Calculated properties

EV93 run on wurtzite GaAs finished: calculated max. energy gap near EF = 1.010 eV, calculated highest occupied to lowest unoccupied eigenvalue gap = 1.010 eV [experiment: GaAs (F-43m): band gap = 1.42 eV (300 K, bulk)]
hybrid DFT (HSE06) run on Cd3Zn3Se5Te in Cm, neutral Se vacancy (site 5 of 5), 36-atom cell finished: calculated max. energy gap near EF = 2.059 eV, calculated highest occupied to lowest unoccupied eigenvalue gap = 2.059 eV
M06-SX run on Rb₃K₂AuBi₂ in No. 166 finished: calculated max. energy gap near EF = 0.724 eV, calculated highest occupied to lowest unoccupied eigenvalue gap = 0.724 eV
hybrid DFT (HSE06) run on KTaO3 in C2/m, Ge substituting for Ta, 1 in 6 finished: calculated max. energy gap near EF = 2.924 eV, calculated highest occupied to lowest unoccupied eigenvalue gap = 2.593 eV, total magnetic moment per cell = 1 μ_B, maximum local spin moment = 0.777 μ_B [experiment: undoped KTaO3 (perovskite, Pm-3m): band gap = 3.5 eV]
BLYP run on Ga₄Al₄PAs₇ in No. 146, neutral vacant Ga site (site 1 of 2), 32-atom cell finished: calculated max. energy gap near EF = 0.245 eV, calculated highest occupied to lowest unoccupied eigenvalue gap = 0.000 eV
hybrid DFT (HSE06) run on Cu2ZnSnS4 in I-42m finished: calculated max. energy gap near EF = 1.212 eV, calculated highest occupied to lowest unoccupied eigenvalue gap = 1.212 eV
evGW0@r2SCAN run on HfGe₂Si₃N₈ in No. 166, Sn incorporated on the Si sublattice, 1 in 6 finished: calculated max. energy gap near EF = 2.363 eV, calculated highest occupied to lowest unoccupied eigenvalue gap = 2.363 eV
DD-RSH-CAM run on Cs2LiIrBr6 in P-3m1, Cl substituting for Br, 1 in 18 finished: calculated max. energy gap near EF = 5.251 eV, calculated highest occupied to lowest unoccupied eigenvalue gap = 5.251 eV
hybrid DFT (HSE06) run on Mg₅P₈ in No. 12 finished: calculated max. energy gap near EF = 1.157 eV, calculated highest occupied to lowest unoccupied eigenvalue gap = 1.157 eV
r2SCANh run on YVO4 in C2/c, Ta substituting for Y, 1 in 4 finished: calculated max. energy gap near EF = 1.773 eV, calculated highest occupied to lowest unoccupied eigenvalue gap = 1.488 eV, total magnetic moment per cell = 2 μ_B, maximum local spin moment = 0.928 μ_B [experiment: undoped YVO4 (I41/amd): optical gap = 4.0 eV (absorption edge, approximate)]
DFT-PBEsol run on Sc₄C₃ in No. 220, Na incorporated on the Sc sublattice, 1 in 16 finished: calculated max. energy gap near EF = 0.278 eV, calculated highest occupied to lowest unoccupied eigenvalue gap = 0.000 eV
DFT-PBEsol run on Al₈As₇Sb in No. 8 (remark: doubtful: it relaxed to a cell whose proportions differ from the given one's by over 8%) finished: calculated max. energy gap near EF = 0.987 eV, calculated highest occupied to lowest unoccupied eigenvalue gap = 0.987 eV